First-principles data

We ran r2SCAN+rVV10 on a Cr$_{\mathrm{Tl}}^{×}$ center in Tl$_2$Cr$_2$PbO$_8$ in R-3m, No. 166 (26-atom simulation cell) and found that its calculated HOMO-LUMO energy gap ΔE$_{HL}$ is 0.028 eV.

When a Ni$_{\mathrm{Al}}$ center in chalcopyrite AgAlS$_2$ (1 of 10 replaced) is calculated with DD-r2SCANH, the calculated HOMO-LUMO energy gap ΔE$_{HL}$ is 1.779 eV, the cell spin magnetic moment is 3 μ_B and the maximum local spin moment is 1.717 μ_B.